First-principles data

MgHg2ZnTe4 [R3m] by r²SCAN -> energy of formation -0.48 eV per atom
Sc2HfN2 [No. 166] by DFT-LDA -> energy of formation -1.88 eV per atom
In3BN2P2 [No. 115] by LAK -> energy of formation -0.09 eV per atom
La6CuAuGa4 [No. 139] by r2SCAN+SOC -> energy of formation -0.57 eV per atom
Hf3Ru2Cu [No. 123] by MACE-MPA-0 (machine-learned potential) -> energy of formation -0.56 eV per atom
Zr4ZnC2Sb [P-6m2] by DFT-LDA (remark: doubtful: it includes the strain energy of another functional's geometry) -> energy of formation -0.73 eV per atom
Pt4Si3Ge [R3m] by PET-OMAD-S (machine-learned potential) -> energy of formation -0.52 eV per atom
HfTiSi2 [Pmn21] by rMS-RPBEl (remark: doubtful: it includes the strain energy of another functional's geometry) -> energy of formation -0.76 eV per atom
GeO2 [I41/amd] by r²SCAN -> energy of formation -1.74 eV per atom [experiment: GeO2 (phase not stated): formation enthalpy -580 kJ/mol (298 K)]
B2Al4N3As3 [No. 156] by GGA-PBEsol -> energy of formation -0.33 eV per atom
Sc3Ga4Si2 [P-62m] by r2SCAN+SOC -> energy of formation -0.56 eV per atom
ScAg2Zn3 [P6/mmm] by PET-MAD-S 1.6 (machine-learned potential) -> energy of formation -0.20 eV per atom
HfTa3Nb2C6 [No. 156] by GGA-PBEsol -> energy of formation -0.73 eV per atom
CoPdGe4 [No. 166] by PET-OMat-S (machine-learned potential) (remark: doubtful: it relaxed to a cell whose proportions differ from the given one's by over 8%) -> energy of formation -0.17 eV per atom
BeCdZn2Te4 [No. 8] by GGA-PBEsol -> energy of formation -0.35 eV per atom
TiCu2Al [No. 216] by r²SCAN -> energy of formation -0.17 eV per atom
HfNb3Se6 [No. 148] by r²SCAN -> energy of formation -1.03 eV per atom
Al2ZrTi [No. 99] by HSE -> energy of formation -0.19 eV per atom
NiPtAl2 [No. 123] by AM05 -> energy of formation -0.80 eV per atom
Pt3B [No. 182] by OFR2 -> energy of formation -0.16 eV per atom
HfTiSe4 [P2/m] by HSE06+D3(BJ) -> energy of formation -1.39 eV per atom
NaAuTe [No. 216] by GGA-PBEsol -> energy of formation -0.44 eV per atom
NbNS [Immm] by BEEF-vdW -> energy of formation -0.62 eV per atom
SnVAsO6 [P312] by GGA-PBEsol (remark: not the ground state) -> energy of formation -1.69 eV per atom
In2Ga2BSb5 [No. 119] by WC -> energy of formation 0.12 eV per atom
CaMgAl [P-62m] by HSE (remark: doubtful: it includes the strain energy of another functional's geometry) -> energy of formation -0.17 eV per atom
PbB2HfS6 [No. 148] by MACE-MPA-0 (machine-learned potential) -> energy of formation -0.71 eV per atom
Ca2ICl3 [No. 8] by HSE (remark: doubtful: it includes the strain energy of another functional's geometry) -> energy of formation -2.35 eV per atom
Cs3Rb2AuSb2 [No. 166] by r2SCAN+D3(BJ)-ATM -> energy of formation -0.62 eV per atom
Pb3CdTe2S2 [No. 47] by GGA-PBEsol -> energy of formation -0.32 eV per atom
HgCdSTe [No. 160] by GGA-PBEsol -> energy of formation -0.30 eV per atom
Cs5RbCl2Br4 [C2/m] by GGA-PBEsol -> energy of formation -1.93 eV per atom